Computed values

TlReO4 (space group I41/a) by a calculation of effective masses (r²SCAN on HSE06+D3's structure, without spin-orbit coupling) → average hole effective mass 1.85 m_e, mh* along the lightest direction 1.56 m_e, mh* along the heaviest direction 2.99 m_e, hole density-of-states effective mass 5.77 m_e, VB1–VB2 splitting at the VBM 0.70 eV, smallest energy separation to the next band among states near the valence band maximum 0.31 eV